With PBEsol, we obtain for a sheet of C (+1.2% uniaxial strain in its plane, at right angles to a shortest lattice vector) an average nearest-neighbor distance ⟨dNN⟩ of 1.424 Å, a geometric thickness (center to center of the outermost atoms) of 0.000 Å, a shortest C nearest-neighbour distance of 1.424 Å, a longest C–neighbour distance in the first coordination sphere of 1.435 Å and an in-plane lateral strain of -0.212 %.
Calculations on cubic double perovskite barium yttrium niobate (at the lattice parameters of Ba2ScNbO6) with PBE yield an average nearest-neighbor distance ⟨dNN⟩ of 2.186 Å and an average Y-site bond length (6 nearest neighbors) of 2.182 Å.
With PBEsol, we obtain for FeB-type titanium monosilicide (+2.4% strain along the [001] axis, no transverse cell relaxation) an average nearest-neighbor distance ⟨dNN⟩ of 2.486 Å, a shortest Ti nearest-neighbour distance of 2.566 Å and a longest Ti–neighbour distance in the first coordination sphere of 2.769 Å.
With PBE, we obtain for LuCu6Al6 (space group Immm) (+1.6% equibiaxial strain in (001), other strain components zero) an average nearest-neighbor distance ⟨dNN⟩ of 2.618 Å, a shortest Cu nearest-neighbour distance of 2.536 Å and a longest Cu–neighbour distance in the first coordination sphere of 2.766 Å.
With LDA, we obtain for In3P2As (space group P3m1) (+1.5% equibiaxial strain in (0001), other strain components zero) an average nearest-neighbor distance ⟨dNN⟩ of 2.556 Å, a shortest As nearest-neighbour distance of 2.604 Å and a longest As–neighbour distance in the first coordination sphere of 2.620 Å.
Calculations on PbGe (space group P63mc) (+1.5% equibiaxial strain in (11-20), other strain components zero) with r2SCAN yield an average nearest-neighbor distance ⟨dNN⟩ of 2.762 Å, a shortest Pb nearest-neighbour distance of 2.762 Å and a longest Pb–neighbour distance in the first coordination sphere of 2.790 Å.
Calculations on InBTeF4 (space group F-43m) (at the lattice parameters of InBSeF4) with PBEsol yield an average nearest-neighbor distance ⟨dNN⟩ of 1.860 Å and an average Te-site bond length (20 nearest neighbors) of 3.027 Å.
With PBEsol, we obtain for Ba2TiPbO6 (space group Amm2) (-4.5% strain along the [100] axis, no transverse cell relaxation) an average nearest-neighbor distance ⟨dNN⟩ of 2.087 Å, a shortest Ti nearest-neighbour distance of 1.821 Å and a longest Ti–neighbour distance in the first coordination sphere of 1.857 Å.
With PBE, we obtain for LuIn2GaO6 (space group P-6m2) (at the lattice parameters of ScIn2GaO6) an average nearest-neighbor distance ⟨dNN⟩ of 2.061 Å and an average Lu-site bond length (5 nearest neighbors) of 2.076 Å.
Calculations on a nanosheet of ordered W0.5Mo0.5O2 with PBEsol yield an average nearest-neighbor distance ⟨dNN⟩ of 2.025 Å, a geometric thickness (center to center of the outermost atoms) of 2.451 Å, an a-axis lattice constant of 2.808 Å, a lattice parameter b of 4.864 Å and an average O-site bond length (3 nearest neighbors) of 2.032 Å.
Calculations on beta-quartz silicon(IV) oxide (+1.5% strain along the [1-100] axis, no transverse cell relaxation) with PBEsol yield an average nearest-neighbor distance ⟨dNN⟩ of 1.622 Å, a shortest Si nearest-neighbour distance of 1.621 Å and a longest Si–neighbour distance in the first coordination sphere of 1.623 Å.
Calculations on a nanosheet of molybdenum(IV) selenide (+1% equibiaxial in-plane strain) with PBE yield an average nearest-neighbor distance ⟨dNN⟩ of 2.548 Å, a geometric thickness (center to center of the outermost atoms) of 3.316 Å, a shortest Se nearest-neighbour distance of 2.548 Å and a longest Se–neighbour distance in the first coordination sphere of 2.548 Å.
Calculations on Pd5CoSi2Ge (space group Amm2) (-3% strain along the [100] axis, no transverse cell relaxation) with PBEsol yield an average nearest-neighbor distance ⟨dNN⟩ of 2.367 Å, a shortest Ge nearest-neighbour distance of 2.318 Å and a longest Ge–neighbour distance in the first coordination sphere of 2.640 Å.
Calculations on InVSe4 (space group P2/m) (under +3% shear between [001] and [010]) with PBE+D3(BJ) yield an average nearest-neighbor distance ⟨dNN⟩ of 2.522 Å, a shortest V nearest-neighbour distance of 2.481 Å and a longest V–neighbour distance in the first coordination sphere of 2.501 Å.
With PBE, we obtain for SnGe3Si2N8 (space group Pm) (under +4.5% shear between [010] and [001]) an average nearest-neighbor distance ⟨dNN⟩ of 1.808 Å, a shortest Sn nearest-neighbour distance of 1.970 Å and a longest Sn–neighbour distance in the first coordination sphere of 2.029 Å.
With PBE+D3(BJ), we obtain for Mg2AsI (space group R3m) (on the lattice of Mg2AsBr) an average nearest-neighbor distance ⟨dNN⟩ of 2.564 Å and an average I-site bond length (3 nearest neighbors) of 2.855 Å.
With PBEsol, we obtain for Sr2Mn2ZnSn3 (space group I4mm) (at the lattice parameters of Sr2Mn2ZnBi3) an average nearest-neighbor distance ⟨dNN⟩ of 2.916 Å and a first-shell ⟨d⟩ at the Sn site of 3.238 Å.
Calculations on PdNiGe (space group P3m1) (+1.6% equibiaxial strain in (0001), other strain components zero) with PBE yield an average nearest-neighbor distance ⟨dNN⟩ of 2.452 Å, a shortest Pd nearest-neighbour distance of 2.474 Å and a longest Pd–neighbour distance in the first coordination sphere of 3.263 Å.
With PBE+D3(BJ), we obtain for dibismuth tritelluride (space group R-3m) (+1.6% equibiaxial strain in (0001), other strain components zero) an average nearest-neighbor distance ⟨dNN⟩ of 3.125 Å, a shortest Te nearest-neighbour distance of 3.089 Å and a longest Te–neighbour distance in the first coordination sphere of 3.268 Å.
Calculations on V2O5 (space group I4/mmm) (on the lattice of Ta2O5) with PBE yield an average nearest-neighbor distance ⟨dNN⟩ of 1.919 Å and an average V-site bond length (5 nearest neighbors) of 1.930 Å.
Calculations on Ni3Sn2Sb2 (space group Cm) (+2% equibiaxial strain in (001), other strain components zero) with LDA yield an average nearest-neighbor distance ⟨dNN⟩ of 2.579 Å, a shortest Sn nearest-neighbour distance of 2.538 Å and a longest Sn–neighbour distance in the first coordination sphere of 3.001 Å.
With r2SCAN, we obtain for NaLaScNbO6 (space group C2/m) (+3% strain along the [100] axis, no transverse cell relaxation) an average nearest-neighbor distance ⟨dNN⟩ of 2.103 Å, a shortest Sc nearest-neighbour distance of 2.082 Å and a longest Sc–neighbour distance in the first coordination sphere of 2.165 Å.
Calculations on Cu3TeS3Cl (space group R3m) (+3% equibiaxial strain in (0001), other strain components zero) with PBEsol yield an average nearest-neighbor distance ⟨dNN⟩ of 2.323 Å, a shortest Cl nearest-neighbour distance of 2.460 Å and a longest Cl–neighbour distance in the first coordination sphere of 2.460 Å.
With PBEsol, we obtain for MgGeO3 (space group R32) (on the lattice of MgSnO3) an average nearest-neighbor distance ⟨dNN⟩ of 2.019 Å and an average Ge-site bond length (6 nearest neighbors) of 2.005 Å.